Computed values

Bi_5 cluster supported on a MoTe2 monolayer, lowest-energy structure found, unreacted with the surface by GGA-PBEsol (remark: the same calculation in r2SCAN+rVV10 missed its lab check) => average adatom–adatom binding energy per atom of the cluster, isolated-adatom reference (positive = attractive) 1.93 eV, energy to remove one atom from the cluster as an isolated adatom 1.55 eV, per-atom atomisation energy of the adsorbed cluster into gas-phase atoms, leaving the clean slab 2.39 eV, fragmentation energy into adsorbed clusters of 3 and 2 atoms 2.37 eV